[rVV10] rhombohedral LaFAt2 in R3m, tellurium on the astatine site (Te_At) (site 1 of 2), on 1 of 14 sublattice sites: computed width of the largest electronic gap close to EF = 1.661 eV, computed HOMO-LUMO gap = 0.000 eV